Computed values

HSE06 hybrid DFT predicts that MoPt3Ni3 (P63/m) (remark: doubtful: it includes the strain energy of another functional's geometry) has a formation energy of -0.1 eV per atom.

GGA-PBEsol predicts that orthorhombic Mg2Rh (No. 63) has a density of states within about 0.4 eV of the Fermi level of 0.297 states/eV per atom.